According to RPBE//rev-vdW-DF2, the reaction 2 Ru(dmbd)(CO)3(g) + 3 SiH2I2(g) → Ru2Si3(s) + 6 C2H2(g) + 6 CO(g) + 7 H2(g) + 3 I2(g) (dmbd: 2,3-dimethylbutadiene) (remark: this method missed its lab check, putting depositions too far uphill) has a reaction energy (electronic) of 20.05 eV, a reaction free energy ΔG(T = 200 °C, pi = 1 bar for each gas) of 7.11 eV, a reaction free energy ΔG(T = 300 °C, pi = 1 bar for each gas) of 4.80 eV and a reaction free energy ΔG(T = 400 °C, pi = 1 bar for each gas) of 2.49 eV.